Compound	System	Theory	Remark	Base-10 logarithm of the uptake rate on Mo(110) relative to Si3N4 at 150 °C
bare Mo(110) versus amorphous Si3N4 with 4.3 NH2 and 4.3 NH per nm²	initial uptake of bis(tert-butylimido)bis(dimethylamido)molybdenum after the inhibitor (dimethylamino)trimethylsilane (100 Pa; a full layer wherever it stays), precursor at 10 Pa	transition-state theory on rev-vdW-DF2//r2SCAN+rVV10 (no better than guessing on published processes)	this method missed its lab check on sticking probabilities; first steps on ideal surfaces, not a film's selectivity; one patch of a glass that a learned potential made; the slab has a lower form; this approach missed its lab check on selectivity; uptake on Mo(110) may be too low	-8.3